DFT results

Y3CoAl3Si2 in No. 189
functional: r²SCAN+rVV10
formation energy: -0.8 eV atom⁻¹

Ca2MgMoO6 in No. 12
functional: WC
remark: doubtful: it includes the strain energy of another functional's geometry
formation energy: -2.8 eV atom⁻¹

PbCdSe2 in P3m1
functional: MACE-MPA-0 (machine-learned potential)
formation energy: -0.5 eV atom⁻¹

CuOCl in Pna21
functional: HSE06+D3(BJ)
formation energy: -0.2 eV atom⁻¹